Computed values

When Li3NaFr2P2 (Pm) is calculated with r2SCANh, the theoretical bandgap energy is 1.3 eV.
When a Ga-for-Al substitution in AlIn5 (Fmmm) (1/4 substitution) is calculated with r²SCAN, the average nearest-neighbor distance at the 10-coordinate dopant site is 3.049 Å and the relative change in mean atomic volume is 0.191 %.
We ran PET-MAD-S 1.6 (machine-learned potential) on Ti10BC5Si4 (P2/m) and found that its vt (polycrystal) is 5.140 km s⁻¹ and its θD from the mean sound velocity is 727.2 K.
We ran GGA-PBEsol on GaIn8Mg6 (R-3) and found that its bulk modulus K is 43 GPa.
When CdHgMgO3 (Cc) is calculated with GGA-PBEsol, the formation energy per atom is -1.3 eV/atom.
When Fe6MnCo2 (R-3) is calculated with PET-OMat-S (machine-learned potential), the Hill shear modulus is 85.69 GPa, the VRH-averaged elastic modulus E is 216.1 GPa, the ω_max(Γ) of the simulation cell is 292.2 cm⁻¹, the mixing energy relative to Fe2Co and Fe2Mn in the P-3m1 structure is 2.200 meV/atom, the VRH Poisson's ratio is 0.261 and the polycrystalline longitudinal sound velocity is 5.689 km s⁻¹.
We ran HISS on a Sc-for-Ta substitution (site 1 of 4) in MoNb2Ta5C8 (C2/m) (1/10 substitution) and found that its near-Fermi-level density of states (DOS, window half-width ≈ 0.4 eV) is 0.254 states/eV per atom.
When Nb substituting for Pt in PtCu3 (Pm-3m) (1 in 8) is calculated with r²SCAN (remark: doubtful: the average over energy may be far from the value at the Fermi level itself, and can even change the other way), the near-Fermi-level density of states (DOS, window half-width ≈ 0.4 eV) is 0.446 states/eV per atom.